Computed values

compound & symmetry & system & functional & remark & result \\
\hline
SrCuTeF & P4/nmm, No. 129 & +2.4% axial strain in the [100] direction & DFT (PBEsol) & - & lowest zone-center optical phonon frequency (negative if imaginary) -27.50 cm-1 \\
AuSn & Pm-3m, No. 221 & - & HISS & - & near-Fermi-level density of states (DOS, window half-width ≈ 0.2 eV) 0.351 states/eV per atom; mean Fermi velocity ⟨vF⟩ 14.57 10⁵ m/s \\
LiNbO3-type ZnGeO3 & - & - & N12 & - & average ε∞ 4.433; orientationally averaged refractive index in the long-wavelength limit 2.105; birefringence (ne − no) -0.017 \\
ordered Ga0.5Al0.5P & C2/m, No. 12 & - & SCAN & doubtful: it includes the strain energy of another functional's geometry & formation enthalpy -0.39 eV/atom \\
InAl & Pmmn & - & HSE06 hybrid DFT & doubtful & near-Fermi-level density of states (DOS, window half-width ≈ 0.2 eV) 0.355 states/eV per atom; mean Fermi velocity ⟨vF⟩ 10.91 10⁵ m/s \\
Ti3CrN4 & Pm-3m, No. 221 & - & AM05 & - & near-Fermi-level density of states (DOS, window half-width ≈ 0.4 eV) 0.427 states/eV per atom; spin polarization near the Fermi level 5.24 %; largest single-site spin moment (m_max) 2.180 μ_B \\
Cs3AgTe & P63/m, No. 176 & -0.5% axial strain in the [0001] direction & r2SCAN-L & doubtful & near-Fermi-level density of states (DOS, window half-width ≈ 0.2 eV) 0.370 states/eV per atom \\
Sc3As2S & Immm, No. 71 & under biaxial strain of -3% in the (100) plane & rSCAN & doubtful: the average over energy may be far from the value at the Fermi level itself, and can even change the other way & near-Fermi-level density of states (DOS, window half-width ≈ 0.2 eV) 0.284 states/eV per atom \\